Computed values

tetragonal ZrO2 | WC (remark: doubtful: it includes the strain energy of another functional's geometry) | energy relative to the fluorite structure -21.30 meV/atom